{"formula": "Al3ScLa2O9", "sg": "Cmmm", "xc": "SevenNet-0 (machine-learned potential)", "remark": "without LO-TO splitting", "highest Γ-point phonon frequency [cm^-1]": 804}